r2SCAN+rVV10 predicts that a surface O atom (bonded to Si, and to Fe of the adsorbate; 0.3 Å below the adsorbate-free surface's top heavy atom) beside the adsorbed product of the step O-Fe(C5H5)* + HCOOH → O-Fe(O2CH)* + CpH (earlier: FeCp2 binds at O-H and loses Cp as CpH) on (101)-oriented α-cristobalite SiO2 with a single-silanol surface concentration of 4.9 × 10¹⁴ cm⁻² (adsorbate coverage of 0.61 per nm²) (remark: the product may have lower forms) has a r(O-Si) of 1.59 Å and a bond length between surface O and adsorbate Fe of 1.82 Å.